formula; system; theory; remark; result
the reaction Si(CH3)3(OC(CH3)(CHC(CH3)(O)))* → Si(CH3)2(OC(CH3)(CHC(CH3)(O)))* + CH3* on Ru(0001); -; optB88-vdW//rev-vdW-DF2; not checked against measurements; energy of reaction with all species adsorbed separately -0.44 eV
amorphous HfO2 with 6.7×10¹⁴ OH/cm²; "reaction C6H6N* + H* → aniline at a full inhibitor layer of aniline (bound by aniline + OH* → C6H6N* + H2O; 4.2 per nm²), A = 1.19 nm² per cell"; ωB97M-V//r2SCAN+rVV10; "r2SCAN+rVV10 missed its lab check on layers' densities and losses; one patch of a glass that a learned potential made"; energy change of reaction, with the products still adsorbed -0.47 eV
TiN(111), with a full layer of O in the places of the next N, and H on one O in three; reaction O-H* + CoCp2 → O-Co(C5H5)* + CpH (CoCp2 = bis(cyclopentadienyl)cobalt), 0.93 nm² cell; RPBE//r2SCAN+rVV10; not checked against measurements; "reaction energy from the separated reactants to the separated products 0.65 eV; E(separated products) − E(separated reactants), with the surface annealed 0.76 eV"
the reaction Ti(N(CH3)2)2Cl* → Ti(N(CH3)2)2* + Cl* on Si-terminated C54-TiSi2(111); -; r2SCAN+rVV10//rev-vdW-DF2; this method puts whole depositions too far uphill; energy of reaction with all species adsorbed separately 0.54 eV
Cu2O(100) with bridging OH at an areal density of 5.6/nm², standing in for copper's native oxide; "reaction [C2H5O]* + MoCl5 → Cl* + [C2H5O]MoCl4 at a full inhibitor layer of ethanol (bound by EtOH + OH* → C2H5O* + H2O; 5.6 per nm²), A = 1.43 nm² per cell"; optB88-vdW//r2SCAN+rVV10; "not checked against measurements; other bonds change too"; "final-state energy with products adsorbed, relative to reactants at infinite separation -1.15 eV; reaction energy from the separated reactants to the separated products -0.78 eV"
IrF6* + H* → IrF5* + HF* on Ir(211); -; rev-vdW-DF2; this method puts whole depositions too far uphill; energy of reaction with all species adsorbed separately -0.71 eV
SiF* → F* + Si* on Si-terminated IrSi(011) (b < a < c setting); -; rev-vdW-DF2; not checked against measurements; energy of reaction with all species adsorbed separately -0.19 eV
reaction Al(CH3CH(CH2)CH3)(Cp)* → Al(Cp)* + CH3CH(CH2)CH3* on Al-terminated γ-TiAl(110); -; r2SCAN+rVV10//rev-vdW-DF2; "this method puts whole depositions too far uphill; the slab's lower magnetic state isn't used"; energy of reaction with all species adsorbed separately -0.07 eV
reaction Mo(CH2CHCH2)Cp(CO)2* → Mo(cyclo[CCHCHCHCH])(CH2CHCH2)(CO)2* + H* on Mo(321); -; rev-vdW-DF2; this method puts whole depositions too far uphill; energy of reaction with all species adsorbed separately -0.91 eV
bare Si(001)-2×1 surface with one Ga atom occupying the closest equivalent top-layer position that has no bond to the site; reaction PH3(g) → PH2* + H* (dissociative adsorption) at the two atoms of one dimer (bare Si and bare Si), A = 2.36 nm² per surface cell; rev-vdW-DF2//r2SCAN+rVV10; not checked against measurements; E_rxn (product vs. separated reactants) -2.13 eV
bare β-Si3N4(0001); reaction ZnEt2 → ZnEt* + Et* (dissociative adsorption), in-plane supercell area of 1.50 nm²; HSE06-D3(BJ)//r2SCAN+rVV10; not checked against measurements; "energy change on forming the product from the separated reactants -4.28 eV; reaction energy (from the separated reactants to the product, at the best site found) -4.37 eV"
HCHO(ads) → HCO(ads) + H(ads) on Si-terminated NbSi2(10-12); -; optB88-vdW//rev-vdW-DF2; "not checked against measurements; the surface itself rearranges"; energy of reaction with all species adsorbed separately 0.34 eV
CH3OH* → CH3* + OH* on Rh(111) precovered with 6.0 Cl atoms/nm²; in-plane cell area 1.01 nm²; rev-vdW-DF2; not checked against measurements; energy of reaction with all species adsorbed separately 0.31 eV
the reaction Al(CH3CH(CH2)CH3)I* → Al(CH3CH(CH2)CH3)* + I* on Al/Sc-terminated Al3Sc(111); -; optB88-vdW//rev-vdW-DF2; this method puts whole depositions too far uphill; energy of reaction with all species adsorbed separately -0.06 eV
the reaction SiCl(CH3)3* → SiCl(CH3)2* + CH3* on Co(0001); -; rev-vdW-DF2; not checked against measurements; energy of reaction with all species adsorbed separately -0.55 eV
dissociation of adsorbed SiHN(CH3)2 into adsorbed N(CH3)2 and adsorbed SiH on the Ru/Si-terminated (110) surface of CsCl-type RuSi; -; rev-vdW-DF2; not checked against measurements; energy of reaction with all species adsorbed separately 0.96 eV